DFT results

| Compound | Case | Theory | Remark | Surface excess energy per unit area relative to the parent crystal, averaged over both sides [J/m²] | ΔE vs. bulk monoclinic (P21/c) [meV per cation] | Absolute electrostatic potential energy difference between the vacuum regions on either side of the slab [eV] |
|---|---|---|---|---|---|---|
| slab model of the antipolar orthorhombic Pbca Hf0.5Zr0.5O2 (201) surface (free-standing, 3 cation layers) | pristine surface, alternating planes of hafnium and zirconium, indexed using lattice parameters 10.0, 5.2 and 5.1 Å | PBEsol on r2SCAN+rVV10 geometries | not checked against measurements; the film left that phase as it relaxed, and what it became depends on the search | 1.366 | 1101.5 | 0.04 |